Computed values

1. Ga2Ni3Y [#191], after r2SCAN structural relaxation: HSE06 + Boltzmann transport with a constant mean free path (remark: not checked against measurements) transverse orbital magnetoresistance Δρ/ρ at Bλ = 100 T nm (averaged over three axes) 3.2 %, transverse orbital magnetoresistance Δρ/ρ at Bλ = 1000 T nm (averaged over three axes) 93 %, ordinary (orbital) longitudinal magnetoresistance averaged over three axes at a field–mean-free-path product of 100 T nm 1.6 %, ordinary (orbital) longitudinal magnetoresistance averaged over three axes at a field–mean-free-path product of 1000 T nm 28 %